tetragonal manganese niobium oxide MnNbO₄ (I4₁md) (transition: Curie) was studied in PBE+U linear response, mean field, where its Curie temperature T_C in the mean-field approximation (linear-response method) equals 193 K. Within PBE+U linear response, mean field, quadruple perovskite CaCu3Mn4O12 (Im-3) (transition: Curie) is found to have a Curie temperature T_C in the mean-field approximation (linear-response method) of 211 K. Within PBE+U linear response, mean field, cubic rubidium cobalt palladium fluoride Rb₂CoPdF₆ (Fm3̄m) (transition: Curie) is found to have a Curie temperature T_C in the mean-field approximation (linear-response method) of 446 K. antiperovskite Fe₃PdN (transition: Curie) was studied in PBE linear response, mean field, where its Curie temperature T_C in the mean-field approximation (linear-response method) equals 1230 K. tetragonal intermetallic MnNi₂Zn₂ (P4/m) (transition: Curie) was studied in r²SCAN linear response, where its Curie temperature T_C in the mean-field approximation (linear-response method) equals 702 K, its Curie-Weiss temperature from linear response equals 701 K and its magnon band width W_mag (linear-response method) equals 164 meV. Within r²SCAN linear response, mean field, orthorhombic strontium chromium ruthenium oxide Sr₂CrRuO₆ (Cmc2₁) (transition: Curie) is found to have a Curie temperature T_C in the mean-field approximation (linear-response method) of 1052 K. half-Heusler MnNiSb (transition: Curie) was studied in PBE linear response, mean field, where its Curie temperature T_C in the mean-field approximation (linear-response method) equals 1222 K. Within r²SCAN linear response, cubic intermetallic FeRh₂Zn (Fm3̄m) (transition: Curie) is found to have a Curie temperature T_C in the mean-field approximation (linear-response method) of 1148 K, a Curie-Weiss temperature from linear response of 1148 K and a magnon band width W_mag (linear-response method) of 157 meV. Within PBE linear response, mean field, monoclinic intermetallic Co₃NiPtCu (C2) (transition: Curie) is found to have a Curie temperature T_C in the mean-field approximation (linear-response method) of 1365 K. V3O5 (P-1) (transition: Curie) was studied in PBE+U linear response, mean field, where its Curie temperature T_C in the mean-field approximation (linear-response method) equals 230 K. tetragonal silver manganese telluride AgMnTe₂ (I4̄2d) (transition: Curie) was studied in r²SCAN linear response, mean field, where its Curie temperature T_C in the mean-field approximation (linear-response method) equals 620 K. Within r²SCAN linear response, mean field, triclinic potassium cobalt palladium fluoride K₂CoPdF₆ (P1̄) (transition: Curie) is found to have a Curie temperature T_C in the mean-field approximation (linear-response method) of 571 K. Within r²SCAN linear response, mean field, K2CoI2Br2 (P-4) (transition: Curie) is found to have a Curie temperature T_C in the mean-field approximation (linear-response method) of 2.0 K. Within r²SCAN linear response, mean field, orthorhombic rubidium manganese cobalt hydride RbMnCoH₆ (Imma) (transition: Curie) is found to have a Curie temperature T_C in the mean-field approximation (linear-response method) of 965 K. Within r²SCAN linear response, mean field, monoclinic Ni₉O₈F₂ (C2/m) (transition: Curie) is found to have a Curie temperature T_C in the mean-field approximation (linear-response method) of 546 K. rhombohedral lanthanum copper rhodium oxide La₂CuRhO₆ (R3̄) (transition: Curie) was studied in r²SCAN linear response, mean field, where its Curie temperature T_C in the mean-field approximation (linear-response method) equals 437 K. Within r²SCAN linear response, mean field, triclinic iron chloride Fe₃Cl₈ (P1) (transition: Curie) is found to have a Curie temperature T_C in the mean-field approximation (linear-response method) of 239 K. cubic intermetallic HfFe₅ (F4̄3m) (transition: Curie) was studied in PBE linear response, mean field, where its Curie temperature T_C in the mean-field approximation (linear-response method) equals 1539 K. tetragonal manganese nickel germanide MnNiGe (P4/nmm) (transition: Curie) was studied in PBE linear response, mean field, where its Curie temperature T_C in the mean-field approximation (linear-response method) equals 956 K. rhombohedral nickel cobalt oxide NiCoO₂ (R3̄m) (transition: Curie) was studied in r²SCAN linear response, mean field, where its Curie temperature T_C in the mean-field approximation (linear-response method) equals 552 K. cubic manganese nickel nitride MnNi₃N (Pm3̄m) (transition: Curie) was studied in PBE linear response, mean field, where its Curie temperature T_C in the mean-field approximation (linear-response method) equals 166 K. Mn2Ni5Pd (I4/mmm) (transition: Curie) was studied in PBE linear response, mean field, where its Curie temperature T_C in the mean-field approximation (linear-response method) equals 880 K. Within PBE+U linear response, mean field, Cs2CoPdF6 (I4/mmm) (transition: Curie) is found to have a Curie temperature T_C in the mean-field approximation (linear-response method) of 460 K.